First-principles data

With r2SCAN, we obtain for the (001) surface plane of orthorhombic CsMnO<sub>4</sub> (t<sub>film</sub> = 4.0 Å) a conduction band minimum below the vacuum level of 5.0 eV. With PBEsol+D3(BJ), we obtain for a sheet of Ga2SeS (Cm) (1 layer) (remark: doubtful) a conduction band minimum below the vacuum level of 3.7 eV.